DFT results

| crystal | symmetry | case | theory | remark | result | observed |
|---|---|---|---|---|---|---|
| TaNb3As4Se4 | C2 | at 2.5 GPa | HSE | - | DOS within ~0.4 eV of E_F 0.391 states/eV per atom | - |
| Zr₃In₂Ga | P4/mmm | - | GGA-PBEsol | without LO-TO splitting | top zone-centre optical mode 218 cm-1 | - |
| MnB2 | R-3m | - | OFR2 | doubtful: it includes the strain energy of another functional's geometry | formation energy -0.3 eV atom⁻¹ | MnB2 (hexagonal, P6/mmm): formation enthalpy -94.1 kJ/mol (298.15 K) |
| NaZrPO₅ | C2/c | - | HSE | - | formation energy -2.9 eV atom⁻¹ | - |
| Lu₃IrO | R-3c | - | vdW-DF-C09 | - | DOS within ~0.2 eV of E_F 0.857 states/eV per atom | - |
| Ni₃Fe | Pmmn | -3% (001) biaxial strain, out-of-plane dimension fixed | PBEsol+DMFT | - | long-time d-shell moment in the paramagnet (maximum over sites) 2.243 μB; highest instantaneous on-site magnetic moment of the d electrons 2.576 μB | - |
| Sc₂Ir₂Al | Immm | - | GGA-PBEsol | - | Θ_D (elastic) 292.7 K | - |
| Rh₃CuAl₂ | P3m1 | - | MACE-MPA-0 (machine-learned potential) | - | compression modulus 158 GPa | - |
| Ru6Al5Sn | Cmmm | - | SG4 | - | formation energy -0.5 eV atom⁻¹ | - |
| Nb₂VMo | P4/mmm | - | GGA-PBEsol | - | unit cell dimension a 3.162 Å; unit-cell parameter c 6.317 Å; density 8.748 g cm⁻³; nearest-neighbor distance averaged over all atoms 2.734 Å | - |
| Li2MnBr5 | Cm | - | MACE-MPA-0 (machine-learned potential) | - | volume 31 Å³/atom | - |
| Sn₅SSe₃Te | I4mm | uniaxial strain ε = +2% along [001] | PET-OMAD-S (machine-learned potential) | - | E(ε) − E(0) 2.389 meV per atom; uniaxial tensile stress (negative in compression) 1.324 GPa | - |